Calculated properties

Task: estimate the r2SCAN result for H interstitial in amorphous In-Mg-Zn-O (In:Mg:Zn = 3:1:2) (charge -1, as a hydroxyl whose O is bonded to Zn at 2.01 Å, Zn at 2.01 Å, In at 2.39 Å, with the next O 1.61 Å from H) (remark: a learned potential made the glass; this method's wavenumbers just missed their lab check).
Answer: O-H stretching frequency in the harmonic approximation 2825 cm⁻¹, length of the O–H bond 1.009 Å and q_Bader(H) 0.61 e

Q: What does HISS give for In substituting for Hf near the a-HfO₂/a-In₂O₃ interface (2.2 Å into the amorphous HfO2 from interface 1, at a site bonded to 6 O) (remark: one site in one model; a metastable level in HSE06; involves a charge at which the stack's own anions bond to each other; the same calculation in HSE06 missed its lab check)?
A: The trap energy ET − EV for the +1/0 transition, with respect to the a-In₂O₃ valence band is 2.54 eV.

Task: estimate the DD-r2SCAN result for Ru on In's site in bixbyite In2O3 (space group Ia-3) (on the In site with 6 O neighbours at a mean 2.18 Å, net spin 3 μB at charge +2 and 2 μB at charge +1) (remark: such values missed their lab check).
Answer: emission FWHM at 0 K for electron capture in charge state +2 0.46 eV

Task: estimate the rev-vdW-DF2 result for CH₃O(ads) on RuAl(110), mixed Al–Ru termination (1.01 nm² cell) (remark: not checked against measurements).
Answer: coverage-dependent average formation energy per adsorbate, θ = 1.0 nm⁻², relative to CH₄, H₂O and H₂ in the gas phase 0.15 eV, coverage-dependent average formation energy per adsorbate, θ = 3.0 nm⁻², relative to CH₄, H₂O and H₂ in the gas phase 0.19 eV, coverage-dependent average formation energy per adsorbate, θ = 3.9 nm⁻², relative to CH₄, H₂O and H₂ in the gas phase 0.18 eV, coverage-dependent average formation energy per adsorbate, θ = 5.9 nm⁻², relative to CH₄, H₂O and H₂ in the gas phase 0.20 eV, coverage-dependent average formation energy per adsorbate, θ = 7.9 nm⁻², relative to CH₄, H₂O and H₂ in the gas phase 0.27 eV and coverage-dependent average formation energy per adsorbate, θ = 8.9 nm⁻², relative to CH₄, H₂O and H₂ in the gas phase 0.43 eV

Q: What does r2SCAN+rVV10 give for the reaction Zr-O + H2S → Zr-SH + H-O of one molecule with one Zr-O bond in vitreous ZrO₂ (at one 1.96 Å bond picked for a low product, with the attacked Zr bonded to 6 O, and the leaving O to 2 Zr at an angle of 146° to the bond, in the product) (remark: a learned potential made the glass; other bonds change too)?
A: The separation between the Zr under attack and the departing O is 2.56 Å, the Zr–S distance (attacked atom to the molecule's S) is 2.66 Å, the interatomic distance between the reacting molecule's S and the migrating H is 2.62 Å and the distance of the transferred hydrogen atom from the leaving oxygen atom is 0.99 Å.

Q: What does r2SCAN on HSE06 geometries give for a substitutional Ti impurity at the Hf site neighboring interstitial H (Ti_Hf–Hᵢ) in HfO₄Zr (space group Pc) (polar orthorhombic phase, Hf and Zr in alternate (001) planes, charge -3, spin 1, about C1 symmetry, nucleus: Hf with 7 O at 2.04 to 2.28 Å, 3.53 Å from the atom with the most spin)?
A: The spin density integrated over the atom's Voronoi cell is 0.003 electrons.

Q: What does r2SCAN with HSE06 band edges give for interstitial Ag (Agᵢ) in rhombohedral O₆Pb₂TiZr (space group R3m) (remark: a lower state may be missing; less sure for a partly filled d or f shell; the host's gap is unsure)?
A: The trap level Et − Ev (+/-) is 3.36 eV and the trap depth Ec − Et (+/-) is 0.52 eV.

Q: What does optB88-vdW//rev-vdW-DF2 give for the reaction Al(Me-amd)(C2H5)2* → Al(Me-amd)(C2H5)* + C2H5* on Al-terminated Ni2Al3(10-11) (Me-amd: N,N'-dimethylacetamidinate) (remark: this method puts whole depositions too far uphill)?
A: The energy change of the surface reaction, each species adsorbed on its own is -0.81 eV.